Calculated properties

crystal; method; remark; result
rhombohedral MoS2(0001)/orthorhombic SrCaGe(001) stack; r²SCAN+rVV10; -; "work of separation per unit area 0.773 J/m^2; shortest interfacial contact distance 2.87 angstrom; interface dipole 2.16 eV"
rhombohedral CaCN2(11-20)/cubic Ge(110) stack; r²SCAN+rVV10; -; "work of separation per unit area 0.897 J/m^2; shortest interfacial contact distance 2.03 angstrom; interface dipole -1.89 eV"
orthorhombic SrH2(100)/orthorhombic CaH2(001) stack; r²SCAN+rVV10; -; "work of separation per unit area 0.722 J/m^2; shortest interfacial contact distance 2.21 angstrom; interface dipole 1.06 eV"
orthorhombic Fe3C(010)/hexagonal Na3As(10-10) stack; r²SCAN+rVV10; this method failed a lab check: work of separation; work of separation per unit area 1.01 J/m^2
Pm-3m TlCl(110) on P21/c La2SiO5(010), fit 2; r²SCAN+rVV10; -; "work of separation per unit area 0.864 J/m^2; shortest interfacial contact distance 2.33 angstrom; interface dipole 0.254 eV"
hexagonal NbN(10-10)/orthorhombic Cu3Ge(021) stack, lattice match 2; r²SCAN+rVV10; -; "work of separation per unit area 1.61 J/m^2; shortest interfacial contact distance 1.95 angstrom; contact potential difference Φ(film) − Φ(substrate) 0.815 eV"
tetragonal RbAgO(100)/tetragonal AgGaS2(103) stack; r²SCAN+rVV10; -; "work of separation per unit area 0.973 J/m^2; shortest interfacial contact distance 1.81 angstrom; interface dipole -2.98 eV"
cubic BeS(110)/tetragonal Bi2O2Se(103) stack; r²SCAN+rVV10; -; "work of separation per unit area 0.630 J/m^2; shortest interfacial contact distance 1.55 angstrom; interface dipole 1.24 eV"
hexagonal AuSn(0001)/α-V2C(010) stack; r²SCAN+rVV10; -; "work of separation per unit area 2.79 J/m^2; shortest interfacial contact distance 2.16 angstrom; contact potential difference Φ(film) − Φ(substrate) 0.607 eV"
tetragonal Ti5Te4(100)/hexagonal La(0001) stack; r²SCAN+rVV10; -; "work of separation per unit area 1.41 J/m^2; shortest interfacial contact distance 2.99 angstrom; contact potential difference Φ(film) − Φ(substrate) 0.430 eV"
hexagonal AuSn(10-10)/hexagonal Hf(0001) stack; r²SCAN+rVV10; -; "work of separation per unit area 3.05 J/m^2; shortest interfacial contact distance 2.82 angstrom; contact potential difference Φ(film) − Φ(substrate) -0.253 eV"
hexagonal VB2(10-11)/rhombohedral RbErS2(10-14) stack; r²SCAN+rVV10; this method failed a lab check: work of separation; work of separation per unit area 0.971 J/m^2